First-principles data

1. aqueous ligand substitution [Ru(H₂O)₆]³⁺ + C₂H₈N₂ → [Ru(C₂H₈N₂)(H₂O)₄]³⁺ + 2 H₂O, ligand, in any protonation state: ethylenediamine: PBE0-D3(BJ)/SMD//B3LYP-D4 with 12 explicit outer waters (remark: the same calculation in ωB97M-V/SMD missed its lab check; the method's mean absolute error on like measurements is 2.2 log units; a structure keeps a stray imaginary mode) log K for binding at 25 °C 22.6
2. [Cr(H₂O)₆]³⁺(aq) + C₂O₄²⁻(aq) ⇌ [Cr(C₂O₄)(H₂O)₄]⁺(aq) + 2 H₂O, ligand, in any protonation state: oxalate: ωB97M-V/SMD//B3LYP-D4 with no outer waters (remark: this method missed its lab check; the method's mean absolute error on like measurements is 8.1 log units) log K for binding at 25 °C 26.1, ΔG°_rxn(25 °C) -149.1 kJ/mol
3. the aqueous equilibrium [Al(H2O)6]³⁺ + C4H5NO4²⁻ ⇌ [Al(C4H5NO4)(H2O)3]⁺ + 3 H2O, ligand, in any protonation state: L-aspartate: DLPNO-CCSD(T)/CBS//B3LYP-D4 plus ωB97M-V/SMD solvation with no outer waters (remark: the same calculation in ωB97M-V/SMD missed its lab check; the method's mean absolute error on like measurements is 9.5 log units) log K for binding at 25 °C 33.0
4. stepwise complex formation equilibrium [PdCl₂(H₂O)₂] + Cl⁻ ⇌ [PdCl₃(H₂O)]⁻ + H₂O in aqueous medium: ωB97M-V/C-PCM//B3LYP-D4 with no outer waters (remark: the same calculation in ωB97M-V/SMD missed its lab check) log K for binding at 25 °C 8.5
5. complexation equilibrium [Pb(H₂O)₆]²⁺ + HO₂⁻ ⇌ [Pb(HO₂)(H₂O)₅]⁺ + H₂O in water, ligand, in any protonation state: peroxide: r2SCAN-D4/SMD//B3LYP-D4 with 12 explicit outer waters (remark: the same calculation in ωB97M-V/SMD missed its lab check; the method's mean absolute error on like measurements is 1.9 log units) log K for binding at 25 °C 4.2
6. ligand-exchange equilibrium [Cr(H₂O)₆]³⁺ + C₂H₄NO₂⁻ ⇄ [Cr(C₂H₄NO₂)(H₂O)₄]²⁺ + 2 H₂O in aqueous medium, ligand, in any protonation state: glycinate: r2SCAN-D4/SMD//B3LYP-D4 with 12 explicit outer waters (remark: the same calculation in ωB97M-V/SMD missed its lab check; the method's mean absolute error on like measurements is 1.9 log units) log K for binding at 25 °C 10.0
7. the aqueous equilibrium [Mn(H2O)6]²⁺ + C2H4O7P2⁴⁻ ⇌ [Mn(C2H4O7P2)(H2O)4]²⁻ + 2 H2O, ligand, in any protonation state: 1-hydroxyethane-1,1-diphosphonate: ωB97M-V/SMD//B3LYP-D4 with no outer waters (remark: this method missed its lab check; the method's mean absolute error on like measurements is 8.1 log units) log K for binding at 25 °C 27.4, ΔG°_rxn(25 °C) -156.2 kJ/mol
8. formation of [Al(C₄H₄O₄)(H₂O)₅]⁺ and H₂O from [Al(H₂O)₆]³⁺ and C₄H₄O₄²⁻ in aqueous solution, ligand, in any protonation state: succinate: ωB97M-V/C-PCM//B3LYP-D4 with no outer waters (remark: the same calculation in ωB97M-V/SMD missed its lab check) log K for binding at 25 °C 34.8